{"compound": "ordered Zr0.5Ti0.5N", "space_group": "R-3m, rhombohedral", "system": "(11-20) surface plane, 9.3 Å film", "method": "vdW-DF-cx", "computed band gap Eg [eV]": 0.00}
{"compound": "ZnInGaTe4", "space_group": "I-4, tetragonal", "method": "HSE06@PBE", "computed band gap Eg [eV]": 1.51}